DFT results

* AuCu₂Sn₃ [P3̄m1], neutral O interstitial defect (Oᵢ), 36-atom supercell, elemental reference states: optB88-vdW (remark: doubtful: it includes the strain energy of another functional's geometry) E_form -0.71 eV
* La₃Pd, (100)-cut slab, approximately 7 Å thick: HSE12s average DOS within approximately ±0.2 eV of the Fermi level 1.077 states/eV per atom